Simulation summary

When a substitutional Mg impurity at the Al site in alpha-aluminium oxide (R-3c, #167) (spin magnetic moments of 2 and 1 μB in charge states +1 and 0, respectively) is calculated with HISS (remark: such barriers missed their lab check, and real ones can be far lower), the height of the crossing point above the initial-state minimum in the configuration coordinate diagram, hole capture at q = 0 is 0.13 eV. We ran HISS on a complex of a substitutional Nb impurity at the Hf site and H in an interstitial position in monoclinic hafnium dioxide (P2_1/c, #14) (N↑ − N↓ equivalent to 0 μB at q = +2 and 1 μB at q = +1, higher-lying local minimum at q = +1) (remark: the pair isn't bound at some charges; the host also self-traps holes; such barriers missed their lab check, and real ones can be far lower) and found that its height of the crossing point above the initial-state minimum in the configuration coordinate diagram, hole capture at q = +1 is 2.40 eV and its Marcus barrier height for hole trapping at the defect with charge +1 is 2.14 eV.